First-principles data

O vacancy with added 2 H near the interface of SiO2 on Si0.75Ge0.25(110) strained to Si, a-SiO2 side of interface 1, d = 0.3 Å | HISS (remark: one site in one model; one charge is only metastable; the same calculation in HSE06 missed its lab check) | 0/-1 CTL relative to the Si0.75Ge0.25 VBM: 4.15 eV | 0/-2 CTL relative to the Si0.75Ge0.25 VBM: 2.99 eV | -1/-2 CTL relative to the Si0.75Ge0.25 VBM: 1.82 eV
a Si vacancy near the interface of HfO2/SiO2 on Si0.75Ge0.25(001) strained to Si, 3.1 Å into the Si0.75Ge0.25 from interface 1, the upper (001) face of Si0.75Ge0.25 against SiO2 | r²SCAN (remark: one site in one model; the defect moves or rebonds away from this site; the same calculation in HSE06 missed its lab check) | 0/-2 CTL relative to the Si0.75Ge0.25 VBM: 0.15 eV